Computed values

Crystal & Symmetry & Case & Method & Remark & Result & experiment \\
\hline
Ru3CuAl8 & C2/m & - & vdW-DF-C09 & - & density of electronic states g(E) within roughly 0.4 eV on either side of the Fermi level 0.254 states/eV per atom & - \\
β-Nb$_2$C & #162 & (11-20) surface, 10.8 Å thin film & HISS & - & E$_{vac}$ − E$_F$ 3.24 eV & - \\
Sb$_2$Se$_3$ & #11 & (010) surface, 6.0 Å thin film & HSE06 hybrid DFT & - & conduction band minimum below the vacuum level 4.63 eV & Sb2Se3 (Pnma): electron affinity 4.15 eV \\
Hf$_4$CN$_3$ & #123 & (110) surface, 6.8 Å thin film & HSE06 hybrid DFT & - & theoretical E$_g$ 0.00 eV & - \\
Mg2Cd2HgTe5 & C2 & - & HSE06 hybrid DFT & - & cell length a 14.56 angstrom; unit-cell edge length b 6.523 angstrom; lattice parameter c 10.30 angstrom & - \\
MgLuScB6 & P-6m2 & - & TM & - & density of electronic states g(E) within roughly 0.4 eV on either side of the Fermi level 0.249 states/eV per atom; MgSc$_2$B$_6$–MgLu$_2$B$_6$ mixing energy (P6/mmm endmembers as reference) 4.780 meV/atom & - \\
Ga2S3 & Cmc21 & - & HSE06+D3 & - & theoretical smallest direct gap 2.862 eV & Ga2S3 (Cc): band gap 2.8 eV \\
AuO (gold oxide) & #15 & (001) surface, 10.2 Å thin film & HSE06 hybrid DFT & - & density of electronic states g(E) within roughly 0.2 eV on either side of the Fermi level 0.561 states/eV per atom & - \\
Bi$_5$SbSe$_2$Te$_7$ & #1 & Br replacing Se (next to 6 Bi), 1-in-4 replacement & SCAN+rVV10 & doubtful & energy of substitution -0.21 eV & - \\
TiAl$_6$ intermetallic & #12 & (100) surface, 9.5 Å thin film & HSE06 hybrid DFT & doubtful: it includes the strain energy of another functional's geometry & specific surface energy 0.99 J m-2 & - \\
Ta4CN & C2/m & (010) surface, 4.6 Å film & MACE-MPA-0 (machine-learned potential) & - & specific surface energy 2.71 J m-2 & - \\
SrMgAl$_4$ intermetallic & #191 & (10-10) surface, 16.1 Å thin film & DFT-LDA & - & E$_{vac}$ − E$_F$ 4.16 eV & - \\